RhH(CO)4* dissociation to Rh(CO)4* + H* on CO/Rh(111) with 6.0 CO species/nm², 1.01 nm² cell
functional: harmonic transition-state theory on rev-vdW-DF2
remark: this method missed its lab check on clean surfaces' barriers; a ligand is bound by another atom than usual; an adsorbed state may be short-lived; it may split as it lands; the layer rearranges into a higher form than its reference, and a lower one may exist
log10(kf/s⁻¹) at 200 °C: 11.1
log10(kf/s⁻¹) at 300 °C: 11.5
log10(kf/s⁻¹) at 400 °C: 11.7

elementary step Zn(C2H5)(dmap)* → Zn(C2H5)* + dmap* over the Ni(111) slab, dmap: 1-dimethylamino-2-propoxide
functional: harmonic transition-state theory on rev-vdW-DF2
remark: this method missed its lab check on barriers
log10(kf/s⁻¹) at 200 °C: 10.6
log10(kf/s⁻¹) at 300 °C: 11.0
log10(kf/s⁻¹) at 400 °C: 11.3
log10(k_rev/s⁻¹) at 300 °C, per site at unit coverages: 7.5
log10 γ at 300 °C, γ = reaction probability per gas-surface collision: 0.0

the reaction Ru(hfac)2(CO)2* → Ru(hfac)(CO)2* + hfac* on Ru(0001) precovered with 0.6 hfac per nm², 1.59 nm² cell, hfac: hexafluoroacetylacetonate
functional: harmonic transition-state theory on RPBE//rev-vdW-DF2
remark: an adsorbed state may be short-lived; DFT didn't follow the whole path; may be too fast, as any rise to the separated fragments isn't counted; the reactant is unbound in this method, so this means little
log10(kf/s⁻¹) at 200 °C: 13.0
log10(kf/s⁻¹) at 300 °C: 13.1
log10(kf/s⁻¹) at 400 °C: 13.1

SiH4* + F* → SiH3* + HF* on Mo(321) predosed to 10.8 F per nm², 1.11 nm² cell
functional: harmonic transition-state theory on r2SCAN+rVV10//rev-vdW-DF2
remark: the same calculation in rev-vdW-DF2 missed its lab check on clean surfaces' barriers; the layer rearranges into a higher form than its reference, and a lower one may exist; an adsorbed state may be short-lived; it may split as it lands
log10 of the forward rate constant in s⁻¹ at 200 °C, per site at unit coverages: -3.0
log10 of the forward rate constant in s⁻¹ at 300 °C, per site at unit coverages: 0.0
log10 of the forward rate constant in s⁻¹ at 400 °C, per site at unit coverages: 2.1

the reaction CH3CH(CH3)CH3* → CH3CH(CH2)CH3* + H* on Al-terminated D023-ZrAl3(110)
functional: harmonic transition-state theory on r2SCAN+rVV10//rev-vdW-DF2
remark: the same calculation in rev-vdW-DF2 missed its lab check on barriers
log10(kf/s⁻¹) at 200 °C: -1.8
log10(kf/s⁻¹) at 300 °C: 0.6
log10(kf/s⁻¹) at 400 °C: 2.3
log10(k_rev/s⁻¹) at 300 °C, per site at unit coverages: 2.0
log10 γ at 300 °C, γ = reaction probability per gas-surface collision: -11.7

the reaction SiH3N(C(CH3)(NCH3))(CH3)* → Me-amd* + SiH3* on Co/Si-terminated CoSi2(110), Me-amd: N,N'-dimethylacetamidinate
functional: harmonic transition-state theory on optB88-vdW//rev-vdW-DF2
remark: the same calculation in rev-vdW-DF2 missed its lab check on barriers; it probably has a faster way to split; DFT didn't follow the whole path
log10(kf/s⁻¹) at 200 °C: 11.0
log10(kf/s⁻¹) at 300 °C: 11.2
log10(kf/s⁻¹) at 400 °C: 11.4
log10(k_rev/s⁻¹) at 300 °C, per site at unit coverages: -2.4
log10 γ at 300 °C, γ = reaction probability per gas-surface collision: -0.2

NiHCl* → NiCl* + H* on the Al-terminated NiAl(100) surface
functional: harmonic transition-state theory on RPBE//rev-vdW-DF2
log10(kf/s⁻¹) at 200 °C: 7.4
log10(kf/s⁻¹) at 300 °C: 8.5
log10(kf/s⁻¹) at 400 °C: 9.2
log10(k_rev/s⁻¹) at 300 °C, per site at unit coverages: 9.2

cleavage of SiH2Cl2* into SiHCl2* and H* on CsCl-structured RuSi(110) with Ru/Si termination and 12.3 preadsorbed O per nm², 0.97 nm² cell
functional: harmonic transition-state theory on RPBE//rev-vdW-DF2
remark: the surface itself rearranges; it may split as it lands; the layer has a lower arrangement that the search missed; the search may have missed a lower arrangement of the layer; may include a further rebuilding of the surface; no saddle, and the path may rise further; the reactant is unbound in this method, so this means little
log10(kf/s⁻¹) at 200 °C: 2.7
log10(kf/s⁻¹) at 300 °C: 4.3
log10(kf/s⁻¹) at 400 °C: 5.3

the reaction COOH* → CO* + OH* on Al/Cu-terminated η2-CuAl(001) (axes b < c < a)
functional: harmonic transition-state theory on r2SCAN+rVV10//rev-vdW-DF2
remark: the same calculation in rev-vdW-DF2 missed its lab check on barriers
log10(kf/s⁻¹) at 200 °C: 6.5
log10(kf/s⁻¹) at 300 °C: 7.7
log10(kf/s⁻¹) at 400 °C: 8.6
log10(k_rev/s⁻¹) at 300 °C, per site at unit coverages: 4.9

dissociation of adsorbed NiF2 into adsorbed NiF and F on Ni/Si-terminated NiSi(010) (b < a < c setting)
functional: harmonic transition-state theory on r2SCAN+rVV10//rev-vdW-DF2
remark: the same calculation in rev-vdW-DF2 missed its lab check on barriers
log10(kf/s⁻¹) at 200 °C: 11.6
log10(kf/s⁻¹) at 300 °C: 11.8
log10(kf/s⁻¹) at 400 °C: 12.0
log10(k_rev/s⁻¹) at 300 °C, per site at unit coverages: -2.9

elementary step CHOH* → CH* + OH* over Ir(111) in the presence of 5.8 preadsorbed CH3C species per nm², 1.03 nm² cell
functional: harmonic transition-state theory on optB88-vdW//rev-vdW-DF2
remark: the same calculation in rev-vdW-DF2 missed its lab check on clean surfaces' barriers
log10(kf/s⁻¹) at 200 °C: 6.6
log10(kf/s⁻¹) at 300 °C: 7.7
log10(kf/s⁻¹) at 400 °C: 8.5
log10(k_rev/s⁻¹) at 300 °C, per site at unit coverages: 5.7

reaction AlH3(N(CH3)3)* → AlH2(N(CH3)3)* + H* on Al-terminated Al3Ti(110) precovered with 6.4 I per nm², 1.4 nm² cell
functional: harmonic transition-state theory on rev-vdW-DF2
remark: this method missed its lab check on clean surfaces' barriers; an adsorbed state may be short-lived; the layer has a lower arrangement that the search missed; may be too fast, as any rise to the separated fragments isn't counted
log10(kf/s⁻¹) at 200 °C: 11.4
log10(kf/s⁻¹) at 300 °C: 11.7
log10(kf/s⁻¹) at 400 °C: 12.0